Simulation summary

When RbYMnWO₆ in P2₁ is calculated with DFT-r2SCAN, the stabilization energy of the best altermagnetic state over the best non-altermagnetic state is -6.3 meV per magnetic atom.